orthorhombic CeNiZn₂ in #63 / r²SCAN / 5d-projected local density of states at the Fermi level per eV per cerium atom 0.52 / 4f-projected local density of states at the Fermi level per eV per cerium atom 2.34 / 3d-projected local density of states at the Fermi level per eV per nickel atom 0.24 / 3d-projected local density of states at the Fermi level per eV per zinc atom 0.008
NaCaCeBr6 in P-31c / r²SCAN+U shifted to the HSE06 gap / refractive index at 589 nm (E ⊥ c) 1.69 / index of refraction along c at a wavelength of 589 nm 1.67